Q: What does r2SCAN with semicore states give for a Ga atom (bonded to 4 O at 1.81 to 1.87 Å) in amorphous oxide with a metal composition of In:Ga:Zn = 1:1:2 (no defects, quench #4) (remark: such values missed their lab check; a learned potential made the glass)?
A: The quadrupole coupling C_Q of ⁷¹Ga is -10.5 MHz.

Q: What does r2SCAN give for a Ga atom (bonded to 4 O; 2.43 Å from the defect) at interstitial H (charge -1; as a hydroxyl; nearest metals Ga at 2.4 Å, Zn at 2.5 Å, Zn at 2.5 Å, In at 2.6 Å and In at 3.1 Å) in reduced-density amorphous InGaZnO4 (ρ = 5.24 g cm⁻³) (remark: such values missed their lab check; a learned potential made the glass; metals trap two of the electrons, and in HSE06 such forms are almost never as stable as charge +1; includes a lasting rearrangement of the glass)?
A: The quadrupole coupling C_Q of ⁷¹Ga is 17.8 MHz and the field-gradient asymmetry η is 0.06.

Task: estimate the LAK on r2SCAN geometries result for a Ga atom (bonded to 4 O at 1.82 to 1.86 Å) in amorphous oxide with a metal composition of In:Ga:Zn = 1:3:2 (no defects, quench #3) (remark: such values missed their lab check; a learned potential made the glass).
Answer: quadrupole coupling C_Q of ⁷¹Ga -13.7 MHz

Task: estimate the r2SCAN result for a Ga atom (bonded to 4 O and 1 H; to 6 O without the defect; 1.90 Å from the defect) at an O vacancy holding one H (charge -1; as H on metal; the missing O was bonded to 4 Ga; nearest metals Ga at 1.2 Å, Ga at 1.5 Å, Ga at 3.2 Å, Ga at 3.4 Å and Ga at 3.4 Å) in non-crystalline Ga2O3 (remark: such values missed their lab check; a learned potential made the glass; metals trap two of the electrons, and in HSE06 such forms are almost never as stable as charge +1; the sign means little, as η is near 1).
Answer: quadrupole coupling C_Q of ⁷¹Ga -18.7 MHz and field-gradient asymmetry η 0.92

Task: estimate the r2SCAN result for a Ga atom (bonded to 4 O; to 5 O without the defect; 2.20 Å from the defect) at an O vacancy holding one H (charge +1; as H on metal; the missing O was bonded to 3 Ga; nearest metals Ga at 1.7 Å, Ga at 1.8 Å, Ga at 2.2 Å, Ga at 3.5 Å and Ga at 3.5 Å) in amorphous Ga-Zn oxide (Ga:Zn = 5:1) (remark: such values missed their lab check; a learned potential made the glass).
Answer: quadrupole coupling C_Q of ⁷¹Ga 24.6 MHz and field-gradient asymmetry η 0.63

Q: What does r2SCAN give for a Ga atom (bonded to 4 O at 1.83 to 1.91 Å) in amorphous oxide with a metal composition of In:Ga:Zn = 3:1:2 (no defects, quench #5) (remark: such values missed their lab check; a learned potential made the glass)?
A: The quadrupole coupling C_Q of ⁷¹Ga is -13.5 MHz and the field-gradient asymmetry η is 0.67.

Q: What does r2SCAN give for a Ga atom (bonded to 5 O at 1.87 to 2.08 Å) in amorphous In-Ga-Zn oxide (In:Ga:Zn = 2:2:1) (defect-free, quenched sample 5) (remark: such values missed their lab check; a learned potential made the glass)?
A: The quadrupole coupling C_Q of ⁷¹Ga is -25.8 MHz and the field-gradient asymmetry η is 0.18.

Q: What does LAK on r2SCAN geometries give for a Ga atom (bonded to 5 O; 3.87 Å from the defect) at an O vacancy (charge 0; the missing O was bonded to 2 In and 1 Ga; nearest metals Ga at 1.6 Å, In at 1.9 Å, In at 2.4 Å, Ga at 3.0 Å and Ga at 3.4 Å) in indium gallium oxide (amorphous, 1 In per 2 Ga) (remark: such values missed their lab check; a learned potential made the glass)?
A: The quadrupole coupling C_Q of ⁷¹Ga is -15.8 MHz.